Computed values

| compound | symmetry | case | method | calculated band gap [eV] | experiment |
|---|---|---|---|---|---|
| Cd₂Al₂O₅ | #160 | - | DFT (LDA) | 0.39 | - |
| MgCuZn₂Se₄ | #121 | on the lattice of MgAgZn2Se4 | DFT-HSE06 | 0.00 | - |
| SrCaSn₂N₄ | #99 | - | DFT-HSE06 | 1.67 | - |
| Nb₃B₂ | #127 | - | HISS | 0.00 | band gap 0 eV (metallic, no gap) |